Simulation summary

| crystal | case | theory | remark | result |
|---|---|---|---|---|
| non-crystalline InGaZnO₄ | O atom (bonded to 3 In and 1 Zn; 3.43 Å from the defect) at interstitial H (charge -1; as H on metal; nearest metals Zn at 1.7 Å, In at 1.8 Å, Zn at 2.8 Å, In at 2.8 Å and Ga at 2.9 Å) | LAK on r2SCAN geometries | such values missed their lab check; a learned potential made the glass; usually not the lowest form at this charge; the sign means little, as η is near 1 | ¹⁷O quadrupole coupling constant (C_Q) 2.26 MHz |
| amorphous SiO2 | one Xe atom, at one cell's bottleneck, in a ring of 7 Si and 7 O atoms, centred 2.07 Å from the nearest atom of the undisturbed glass, closest contact Xe to O 2.79 Å | r2SCAN+rVV10 | not checked against measurements; a learned potential made the glass | gas permeation barrier, taken as the maximum insertion energy along the easiest path through the glass with respect to the free gas 2.71 eV; energy barrier for diffusion along the easiest path through the glass (highest point minus lowest-energy site) 2.88 eV; ZPVE contribution to the permeation energy barrier 0.02 eV |